Calculated properties

* α-Al2O3, V_O-Zn_Al, charge +2, spin 1/2, about C1 symmetry, nucleus: O with 3 Al at 1.85 to 1.99 Å and 1 Zn at 1.90 Å, 3.87 Å from the atom with the most spin, mean of 2 alike: DFT-HSE06 Fermi contact hyperfine coupling a_iso of ¹⁷O -24.8 MHz, A_dip(¹⁷O) (A∥ = A_iso + 2A_dip) -32.0 MHz, oxygen-17 quadrupole coupling constant (QCC) -5.50 MHz, asymmetry of the EFG tensor 0.54, net unpaired spin inside the atomic Voronoi polyhedron 0.187 electrons, s-projected spin magnetization within the atom's PAW sphere 0.005 electrons
* zb-AlN:Sr,Hf with Sr on 8.33% and Hf on 8.33% of cation sites, stress-free, one quasi-random Al40Sr4Hf4N48 cell: HSE06 on r2SCAN+rVV10 geometries (remark: not checked against measurements) valence band offset relative to the wurtzite phase (anion-aligned) -0.08 eV, CBM offset from the wurtzite phase with alignment at the anions -0.51 eV